a-Al2O3 with an OH site density of 7.2 sites/nm², full inhibitor layer of benzotriazole (bound by benzotriazole + OH* → C6H4N3* + H2O), surface cell area 1.11 nm², 3.6 molecules nm⁻² by HSE06-D3(BJ)//r²SCAN+rVV10 (remark: r2SCAN+rVV10 missed its lab check on layers' densities and losses; one patch of a glass that a learned potential made; the slab has a lower form) => layer-averaged reaction energy per molecule -0.59 eV, re-adsorption reaction energy of the least strongly bound molecule -0.26 eV